compound & symmetry & method & calculated band gap [eV] \\
\hline
BaAgCuSiSe$_{4}$ & I$\bar{4}$ & HSE06 & 1.58 \\
TaCuGa$_{2}$ & P4/mmm & r2SCAN & 0.00 \\